First-principles data

Task: estimate the ωB97X-D3(BJ) result for gaseous LaPhCl2⁻ (doublet, rearranged, anion of: dichloro(phenyl)lanthanum).
Answer: La-C distance (min.) 2.548 Å and La-Cl distance (min.) 2.678 Å